The Se 3d XPS peak of Ge(SeO3)2 (space group P21/c) (reference: 2H-NbSe2, in space group 194) was studied in r²SCAN, where its electron binding energy with the valence band edge Ev taken as zero equals 56.62 eV, its chemical shift of the core level equals 3.52 eV, its initial-state CLS equals 1.62 eV and its BE shift due to core-hole screening equals 1.90 eV.

Within HSE, the Zr 3d5/2 XPS peak of ZrP2S6 (space group P42/m) is found to have an electron binding energy with the valence band edge Ev taken as zero of 179.29 eV.

The Si 2p core level of SiB3 (space group Imma) (reference: silicon, in space group 227) was studied in r²SCAN, where its electron binding energy with the valence band edge Ev taken as zero equals 98.30 eV, its chemical shift of the core level equals -0.49 eV, its initial-state CLS equals -0.68 eV and its BE shift due to core-hole screening equals 0.19 eV.

The O 1s XPS peak of CaC2-type BaO2 was studied in HSE, where its electron binding energy with the valence band edge Ev taken as zero equals 528.96 eV.